MgZr2N3 (Immm) by r2SCAN -> net magnetization 0.0 μ_B/atom
orthorhombic Mn6Co5Ge (Cmmm, no. 65) by r2SCAN -> maximum local moment m_max 3.23 μB, saturation magnetic polarisation Js 2.13 T, Fermi-level spin polarization magnitude 12 %, energy gain of the FM state over the most stable alternative spin configuration 75 meV per magnetic atom
tetragonal ErNi4As2 (P4_2/mnm, no. 136) by r2SCAN -> shear modulus G 70 GPa, Young's modulus E 183 GPa
triclinic CsRe3O6F10 (P-1, no. 2) by r2SCAN -> net magnetization 0.0 μ_B/atom
tetragonal ordered In0.5Ga0.5N (I-42d, no. 122) by HSE06 -> assured DOS mass md* for holes from HSE06 1.46 m_e
spinel Y2CdS4 (Fd-3m, no. 227) by r2SCAN -> mean atomic volume 25 A^3/atom
hexagonal HfSi2 (P6_222, no. 180) by anisotropic Eliashberg theory in r²SCAN -> anisotropic Eliashberg Tc (r2SCAN) 0.9 K
Tb3GaTe2 (Immm) by r2SCAN -> formation enthalpy -1.3 eV per atom
monoclinic ordered CuBSe0.5S1.5 (C2, no. 5) by r2SCAN -> formation enthalpy -0.4 eV per atom
β-Ga2Se3 (Cc) by HSE06 -> lattice thermal conductivity along the most conductive direction at room temperature from the Boltzmann transport equation with HSE06 6.31 W/m-K
monoclinic BiSb3Se6 (P2_1/m, no. 11) by AMSET without the carriers' screening of phonons (r²SCAN's bands fitted to HSE06's, with spin-orbit coupling) -> AMSET-calculated electron mobility μe at 600 K 21 cm²/Vs, peak n-type thermoelectric power factor S²σ at 600 K from AMSET 4.0 μW/(cm K²), n-type Seebeck coefficient S (10¹⁹ cm⁻³, 600 K, AMSET) -296 μV K⁻¹, zT_max (n-type, 600 K, assumed κ_lat) 0.21, second-best-axis μn at 600 K computed with AMSET 16 cm²/Vs, polar optical phonon scattering rate of electrons in the pure crystal at 600 K 184.8 per ps
tetragonal Ga8Te (I4/mmm, no. 139) by r²SCAN, from the optical spectrum -> plasma frequency of the conduction electrons 8.33 eV
orthorhombic Hf3TaN2 (Cmcm, no. 63) by r2SCAN -> mean atomic volume 15 A^3/atom
Y3Pt2Ga9 (Immm) by r2SCAN -> ρ 8.33 g/cm^3, energy relative to the most stable decomposition products 10 meV per atom, cohesive energy (E_coh) 4.28 eV per atom, DOS at the Fermi level 0.28 per eV per atom
Ba2YGaTe5 (Cmc21) by r2SCAN -> net magnetization 0.0 μ_B/atom
monoclinic Ag2CdSiTe3S (Cm, no. 8) by r2SCAN -> formation enthalpy -0.3 eV per atom
half-Heusler TiPtSn by HSE06 -> formation enthalpy -1.0 eV per atom
monoclinic Cu2ZnSiTe2S2 (C2, no. 5) by a search for other structures (r²SCAN, from learned potentials' guesses) -> energy of the lowest-lying other polymorph found by crystal structure prediction with respect to the given structure -13 meV per atom
YZrNi2P2 (P63/mmc) by isotropic Eliashberg theory in r²SCAN -> superconducting transition temperature from isotropic Eliashberg theory 0.0 K
tetragonal AgCu2TaS4 (P-42m, no. 111) by r²SCANh -> computed electronic band gap 2.7 eV
SrNb4O10 (P1), temperature: 300, mass of: Nb, mass: 180.9 by Boltzmann equation in r²SCAN, with Nb's mass set to 180.9 -> κl,avg (300 K, BTE, r2SCAN, mass of one element modified) 3.43 W/m-K, maximum directional κL at room temperature from the r2SCAN phonon Boltzmann transport equation with one element's mass modified 4.04 W/m-K, lowest directional κL at room temperature (r2SCAN, phonon BTE, mass of one element altered) 2.56 W/m-K, ratio of maximum to minimum directional lattice thermal conductivity at room temperature from the Boltzmann transport equation with r2SCAN and an altered atomic mass for one element 1.58, isotopically pure average lattice thermal conductivity at room temperature (r2SCAN, BTE, one element's mass changed) 3.43 W/m-K, r²SCAN BTE mode-averaged phonon linewidth normalized by frequency at room temperature with mass substitution on one element 2.30 %
rhombohedral YZnPO (R-3m, no. 166) by HSE06 -> κ_lat (a axis, 300 K, HSE06 BTE) 8.72 W/m-K, κ_lat along the b axis at room temperature from the phonon Boltzmann equation in HSE06 8.72 W/m-K, HSE06 lattice thermal conductivity κ_lat in the c direction at room temperature from the phonon Boltzmann equation 6.07 W/m-K, phonon mean free path at which the normalized cumulative κL reaches 0.5 (BTE with HSE06, T = 300 K) 58.9 nm, κL,avg (300 K, isotopically pure, BTE, HSE06) 7.97 W/m-K, proportion of heat-carrying phonon scattering due to 4-phonon interactions at room temperature (Peierls-Boltzmann equation, HSE06 hybrid functional) 6.1 %
orthorhombic Ba4Ag3Zn (Pmm2, no. 25) by r²SCAN+rVV10 -> shear modulus G 9 GPa, Young's modulus E 23 GPa
Cd(OH)Cl (P-3m1) by r²SCAN+D4 -> net magnetization 0.0 μ_B/atom